Simulation summary

Q: What does r²SCAN+rVV10 give for the (0001) surface of Ir2CoAl4 (R-3m) (19.9 Å film)?
A: The DOS near EF (about ±0.2 eV) is 0.500 states/eV per atom.

Q: What does MS-B86bl give for the neutral Cu_Zn defect in tetragonal intermetallic AuCu2Zn (P4/mmm, No. 123) (32-atom cell, from the pure elements) (remark: doubtful: it includes the strain energy of another functional's geometry)?
A: The defect formation enthalpy ΔHf is 0.3 eV.